DFT results

PBEsol+D3(BJ) run on orthorhombic Ga2InAsSb2 (space group Imm2), (100)-oriented surface, 8.6 Å film finished: EA = 3.94 eV
r2SCAN run on orthorhombic MgBaO2 (space group Pnma), (010)-oriented surface, 8.7 Å film finished: EA = 1.17 eV
rSCAN run on MoWS4, neutral S on the Mo site in a sheet, 24-atom cell finished: EA = 5.04 eV
PBEsol run on orthorhombic SnCa2O4 (space group Pbam), (100)-oriented surface, 5.7 Å film finished: EA = 3.64 eV